Calculations on an N atom (in C6H20N4Ta; bonded to 2 H and Ta; accepting an H bond from N) of the adsorbed product of the step N-Ta(NMe2)4* + NH3 → N-Ta(NH2)(NMe2)3* + HNMe2 (earlier: Ta(NMe2)5 binds at N-H and loses NMe2 as HNMe2) on β-Si3N4(0001) with 6.0 NH2 and 6.0 NH per nm² (coverage 0.67 per nm²) with r2SCAN on r2SCAN+rVV10 geometries (remark: the product may have lower forms) yield an initial-state Bader charge of N (no core hole) of -1.34 e, an atoms-in-molecules (AIM) charge on N with the core vacancy present and its charge counted of -1.25 e and an extra electrons in the adsorbate's Bader volumes with the core hole relative to the ground state (overestimate of charge transfer) of 0.15.